NbSe3 (space group P21/m), (102) surface by r2SCAN+rVV10 -> E_vac − E_F 4.58 eV
Mg2Ir3Si (space group R-3m), (20-25) face by r2SCAN -> E_vac − E_F 4.21 eV
Cu3Au-type MnPd3, (111) face by r2SCAN -> E_vac − E_F 4.74 eV
L12 Ni3Pt (space group Pm-3m), (110) face by r2SCAN -> E_vac − E_F 4.58 eV
Ta2NbPd3 (space group Pmma), (101) face by r2SCAN -> E_vac − E_F 4.44 eV
V6Fe7 (space group R-3m), (10-11) face by r2SCAN -> E_vac − E_F 4.11 eV
Y2Ta3Ge4 (space group P2_1/c), (001) face by r2SCAN -> E_vac − E_F 3.42 eV
Ag5Au4Zn2 (space group C2/m), (20-5) surface by r2SCAN -> E_vac − E_F 4.45 eV
Cr (space group Pm-3n), (111) face, NSP calculation by r2SCAN -> E_vac − E_F 4.26 eV; vs measured: Cr (bcc, Im-3m): work function 4.6 eV
TiMn8Ni9Al18 (space group C2/m), (11-1) face by r2SCAN -> E_vac − E_F 4.70 eV
TiGa2 (space group I4_1/amd), (114) face by r2SCAN -> E_vac − E_F 4.38 eV
TmPdGa2 (space group Cmcm), (131) face by r2SCAN -> E_vac − E_F 4.09 eV
MgNi6Si4 (space group R-3m), (10-11) face, NSP calculation by r2SCAN -> E_vac − E_F 4.17 eV
ordered Hf0.2Zr0.8C (space group I4/mmm), (001) face by PBEsol -> E_vac − E_F 4.14 eV
Fe3Pd8 (space group C2/m), (31-2) face by r2SCAN -> E_vac − E_F 4.82 eV
PdCu5Ga2 (space group P-4m2), (113) face by r2SCAN -> E_vac − E_F 4.68 eV
LaSbTe (space group P4/nmm), (001) face by r2SCAN+rVV10 -> E_vac − E_F 5.46 eV
LaMg2Ni (space group Cmcm), (010) face, NSP calculation by r2SCAN -> E_vac − E_F 2.65 eV
ZrAl2 (space group Fd-3m), (331) surface by r2SCAN -> E_vac − E_F 3.83 eV
HoPdSn (space group Pnma), (101) surface by r2SCAN -> E_vac − E_F 3.45 eV
Hf5Ru3 (space group P4/mmm), (110) surface by r2SCAN -> E_vac − E_F 4.19 eV
Sc3Mg4Al (space group Immm), (010) surface by r2SCAN -> E_vac − E_F 3.67 eV
KPd2 (space group Fd-3m), (100) face by r2SCAN -> E_vac − E_F 3.20 eV
Pd7Ag6 (space group R-3m), (10-11) face by r2SCAN -> E_vac − E_F 4.49 eV